First-principles data

Within r2SCAN+rVV10//rev-vdW-DF2, Br atom transfer from adsorbed SiH2Br to the Si-terminated TaSi2(10-12) surface, leaving SiH2* (remark: not checked against measurements) is found to have a reaction energy with each species adsorbed separately of -0.57 eV. Within LAK on r2SCAN geometries, an In atom (bonded to 6 O at 2.06 to 2.36 Å) in amorphous InGaZnO4 of low density (4.75 g/cm³) (defect-free, quenched sample 3) (remark: such values missed their lab check, which had only other elements; a learned potential made the glass) is found to have a nuclear quadrupole interaction constant C_Q(¹¹⁵In) of -199 MHz. an O vacancy near the interface of amorphous SiO2 on amorphous InGaZnO4 (model 2) (4.4 Å into the amorphous SiO2 from interface 2, at a site bonded to 2 Si) was studied in HISS (remark: one site in one model; the same calculation in HSE06 missed its lab check), where its spacing of the (q/q−1) and (q+1/q) charge transition levels, U_eff = ε(q/q−1) − ε(q+1/q), at q = +1 equals -2.22 eV. Within r2SCAN+rVV10, the reaction CoCp(CO)2 → Co(C5H5)(CO)* + CO* (CoCp(CO)2 = dicarbonyl(cyclopentadienyl)cobalt) at a full inhibitor layer of acetylacetone (enol) (bound by Hacac → C5H7O2* + ½ H2; 2.5 per nm²) on clean (0001) facet of Ru (A = 1.57 nm² per cell) (remark: the inhibitors move aside, over an unknown barrier) is found to have a transition-state Bader charge of the reacting Co atom of 0.68 e and a transition-state Bader charge of the reacting C atom of 0.67 e. O2 as a molecular interstitial in an amorphous oxide with cation composition In:Zn = 5:1 (at a site beside a void where it rests at charge 0 as a triplet O2 molecule, with O bonded to In at 2.37 Å, In at 2.44 Å, and O bonded to no metal) was studied in HISS (remark: a learned potential made the glass; not checked against measurements, and a related check on crystals missed; one site in one model; includes a lasting rearrangement of the glass), where its effective correlation energy U_eff equals 0.83 eV. gaseous PtOBr2 (name: dibromooxoplatinum) was studied in B2GP-PLYP-D3(BJ)//ωB97X-D3(BJ) (remark: not checked against measurements), where its anion VDE equals 3.83 eV. Within a collision-limit estimate on PBE0-D3(BJ), the gas-phase reaction Co(CO)2(NO)(thf) → Co(CO)(NO)(thf) + CO (thf: tetrahydrofuran) (remark: not checked against measurements; the functionals disagree widely) is found to have a maximum possible log10 k∞ at 200 °C, k∞ in s⁻¹ of 5.0, a maximum possible log10 k∞ at 300 °C, k∞ in s⁻¹ of 7.3 and a maximum possible log10 k∞ at 400 °C, k∞ in s⁻¹ of 8.8. Within r2SCAN+rVV10, an O atom (bonded to N) of intact adsorbed NO on uncovered (111) face of iridium (areal coverage of 0.98 per square nanometer) is found to have an O–N bond length of 1.21 Å and a height z (z = 0 at the top heavy atom of the adsorbate-free surface) of 2.6 Å.